DFT results

At the ωB97M-V//ωB97X-D3(BJ) level, gaseous PdH(hfac)⁻ (anion of: (hexafluoroacetylacetonato)hydridopalladium) shows a ground-state spin multiplicity of 2.

At the ωB97M-V//ωB97X-V level, gaseous Ni(NH2)2Cl2 (remark: spin-contaminated; a species has a lower, rearranged form) shows a ground-state spin multiplicity of 1.